RPBE at r2SCAN's lattice predicts that B on Si's site next to B on Si's site in 4H-SiC (P63mc) (4H polytype, charge 0, C1 symmetry) has a defect bond length d_B-C (shortest) of 1.615 angstrom and an average B–C bond length (3 bonds) for the defect B atom farther from its nearest C of 1.638 angstrom.